With DFT-PBEsol, we obtain for the (0001) surface of ScIr2Ga4 (R-3m) (13.8 Å film) a calculated band gap of 0.00 eV. Calculations on β-WP2 with GAM yield a density of states within about 0.2 eV of the Fermi level of 0.188 states/eV per atom. Calculations on a neutral Se-on-Te antisite (site 3 of 5) in CdZn5SeTe5 (P3m1) (36-atom cell, from the pure elements) with r²SCAN+D3(BJ)-ATM yield a formation energy of -0.44 eV. Calculations on a (101)-oriented film of Ti2WSi2 (roughly 11 angstroms thick, using the ordered phase's crystallographic axes, outermost titanium atoms replaced by niobium) with DFT-HSE06 yield a calculated band gap of 0.00 eV. With r²SCAN+rVV10, we obtain for Sc4FeCo3 (I4/mmm) a density of states within about 0.2 eV of the Fermi level of 0.386 states/eV per atom. Calculations on monoclinic CaY3Zr2N6 (#12) with PET-OMAD-S (machine-learned potential) yield a volume of 13.3 Å³/atom. With DFT-HSE06, we obtain for a (10-10) slab of hexagonal ScOsGe (#189) (thickness t = 12.0 Å) a density of states within about 0.2 eV of the Fermi level of 0.276 states/eV per atom. Calculations on rhombohedral CdRhF6 (#148) with DFT-PBEsol yield a calculated widest gap near the Fermi level of 1.732 eV and a calculated gap between filled and empty levels of 0.000 eV. With SCAN+rVV10, we obtain for the neutral Br vacancy (VBr) in tetragonal Tl5Te2Br (#140) (32-atom cell, chemical potentials of the pure elements) (remark: doubtful: it includes the strain energy of another functional's geometry) a formation energy of 2.99 eV. Calculations on rhombohedral Ti2PS2 (#166) with r²SCAN+D3(BJ) yield a density of states within about 0.4 eV of the Fermi level of 0.431 states/eV per atom. Calculations on a (10-11) slab of corundum-type V2O3 (#167) (thickness t = 7.9 Å) with r²SCAN+D3(BJ) yield a density of states within about 0.2 eV of the Fermi level of 0.310 states/eV per atom, a spin polarisation near the Fermi level of 100 % and a largest spin moment on one atom of 1.792 μB. Calculations on the neutral Ti vacancy (VTi) (next to 6 N) in tetragonal Ti4NbCN4 (#139) (50-atom host supercell) with r²SCAN+SOC yield a density of states within about 0.4 eV of the Fermi level of 0.363 states/eV per atom. Calculations on V6CrOs5 (Immm) with PET-OMat-S (machine-learned potential) yield a bulk modulus of 270 GPa. Calculations on MgHg3STe3 (Pm) with DFT-HSE06 yield a calculated band gap of 0.34 eV. With DFT-r2SCAN, we obtain for tetragonal Ti2IrCo2NiAl2 (#115) (remark: doubtful: the average over energy may be far from the value at the Fermi level itself, and can even change the other way) a density of states within about 0.4 eV of the Fermi level of 0.355 states/eV per atom and a spin polarisation near the Fermi level of 57.53 %. With DFT-PBEsol, we obtain for Y2PtTe (R-3m) a formation energy of -1.26 eV/atom. Calculations on the (010) surface of Nb3Ru (Immm) (9.0 Å film) with DFT-r2SCAN yield a mean distance to the nearest neighbour of 2.703 Å, a distance between the film's outermost nuclei of 6.805 Å and a shortest distance between two atoms of 2.583 Å. With DFT-r2SCAN, we obtain for a neutral Mn antisite on the Tl site (MnTl) in cubic Tl2CdMnF6 (#225) (30-atom cell, chemical potentials of the pure elements) a formation energy of 1.92 eV. Calculations on Mn2Cr3AlSe8 (R-3m) with MS-PBEl yield a magnetic moment of 1.36 μB/atom. Calculations on orthorhombic TiSnS3Se (#44) with DFT-r2SCAN yield a formation energy of -0.92 eV/atom. Calculations on a sheet of Na2PdCl6 (R-3) (4 layers) with DFT (LDA) yield an ionization potential of 7.86 eV. Calculations on rhombohedral Y3LaO6 (#148) with LAK yield an electron effective mass of 0.50 m_e. With DFT-r2SCAN, we obtain for the (100) surface of WRhPtNi (I-4m2) (5.7 Å film) a mean distance to the nearest neighbour of 2.562 Å, a distance between the film's outermost nuclei of 3.943 Å and a shortest distance between two atoms of 2.535 Å. Calculations on Y2NiGa (P4/mmm) with DFT (LDA) yield a calculated band gap of 0.00 eV.